Computed values

Crystal, Symmetry, Case, Theory, Direction-averaged hole mass from HSE06 [m_0], expt.
hexagonal GaN, -, -, "HSE06 with spin-orbit coupling where it matters, averaged at 300 K, over all directions", 1.45, "hole mass 0.8 m_e (hexagonal, 300 K)"
perovskite CaHfO3, -, carriers: holes, "HSE06 with spin-orbit coupling where it matters, averaged at 300 K, over all directions", 1.47, -
CoAsS, No. 198, -, "HSE06 with spin-orbit coupling where it matters, averaged at 300 K, over all directions", 0.385, -
GaS2, No. 2, -, "HSE06 with spin-orbit coupling where it matters, averaged at 300 K, over all directions", 2.89, -
AgAsO2, No. 5, -, "HSE06 with spin-orbit coupling where it matters, averaged at 300 K, over all directions", 1.73, -
thortveitite-type Ca2As2O7, C2/m, -, "HSE06 with spin-orbit coupling where it matters, averaged at 300 K, over all directions", 3.06, -
K4BeP2, No. 166, -, "HSE06 with spin-orbit coupling where it matters, averaged at 300 K, over all directions", 4.56, -
Cd3PI2Cl, Pm, carriers: both, "HSE06 with spin-orbit coupling where it matters, averaged at 300 K", 0.69, -
Ag3VO4, C2/c, -, "HSE06 with spin-orbit coupling where it matters, averaged at 300 K, over all directions", 1.33, -
Na6Ge2S7, No. 15, -, "HSE06 with spin-orbit coupling where it matters, averaged at 300 K, over all directions", 5.68, -
Sn(SCN)2, No. 2, -, "HSE06 with spin-orbit coupling where it matters, averaged at 300 K", 0.99, -
Ba2VN3, Cmce, -, "HSE06 with spin-orbit coupling where it matters, averaged at 300 K, over all directions", 1.64, -
Rb4BeP2, R-3m, -, "HSE06 with spin-orbit coupling where it matters, averaged at 300 K, over all directions", 2.56, -
Nb2SbS10, P21212, -, "HSE06 with spin-orbit coupling where it matters, averaged at 300 K", 4.00, -